Task: estimate the PBEsol on r2SCAN geometries result for solute Mn atoms in niobium mononitride (space group P-6m2, #187) (rich limits set by the pure elements or spontaneous vacancies, ignoring other compounds) (remark: the same calculation in r2SCAN missed its lab check; this route is in doubt).
Answer: equilibrium activation energy of diffusion by N vacancies, from its most stable site (Nb-rich) 6.73 eV and equilibrium activation energy of diffusion by N vacancies, from its most stable site (N-rich) 14.72 eV